r2SCAN+D3(BJ) predicts that K2YO6I in Fm-3m, No. 225 has a CBM effective mass of 0.55 m₀.
r²SCAN predicts that Sn_Al in Co2NiAl in P4/mmm, No. 123 (1 in 8) has a density of states N(E) averaged over approximately EF ± 0.4 eV of 0.714 states/eV per atom, a spin polarisation near the Fermi level of -58.11 %, a total spin magnetic moment of the cell of 24.75 μ_B and a largest single-site spin moment (m_max) of 1.703 μ_B.
MACE-MPA-0 (machine-learned potential) predicts that CsPdO6I in P312 has a V/N of 18 Å³/atom.
r²SCAN gives V_Co[0] in TaMoRh3Co3 in P-6m2, No. 187 (24-atom cell) a density of states N(E) averaged over approximately EF ± 0.4 eV of 0.698 states/eV per atom, a spin polarisation near the Fermi level of -26.19 %, a total spin magnetic moment of the cell of 10.32 μ_B and a largest single-site spin moment (m_max) of 1.560 μ_B.
HSE predicts that a neutral H vacancy in K2H6SnO6 in R-3 (60-atom cell) has a calculated widest DOS gap near the Fermi level EF of 3.417 eV, a calculated gap between the highest occupied and lowest unoccupied levels of 3.417 eV, a total spin magnetic moment of the cell of 1 μ_B and a largest single-site spin moment (m_max) of 0.816 μ_B.
r2SCAN+SOC predicts that Co_Pd in α-TiPd (25% Co) has a density of states N(E) averaged over approximately EF ± 0.4 eV of 1.050 states/eV per atom.
GGA-PBEsol gives Nb substituting for Sn in La2Sn2O7 in Fd-3m (1 in 8) (remark: doubtful) a ΔE_sub of -2.2 eV.
GGA-PBEsol gives the YHOS (010) surface in P21/m, No. 11 (7.7 Å film) an ionization potential of 5.1 eV.
r²SCAN predicts that a B-on-Zn substitution (site 1 of 4) in Cd2Zn4SeTe5 in #1 (1 in 8) has a ΔE_sub of 3.6 eV.
DFT-LDA gives the BaAg2GeS4 (001) surface in I222, No. 23 (4.0 Å film) an ionization potential of 5.9 eV.
GGA-PBEsol predicts that the CaMgAuAl (001) surface in C2/m, No. 12 (7.6 Å film) has a surface energy of 1.0 J/m².
HSE gives the ThCrS3 (100) surface in Pnma, No. 62 (7.1 Å film) (remark: not the ground state) a calculated energy gap of 2.0 eV.